* NdMn6Sn6 (Immm): r2SCAN mean atomic volume 20 Å³ per atom
* Zr2PdAl3 (P63/mmc): r2SCAN mean atomic volume 17 Å³ per atom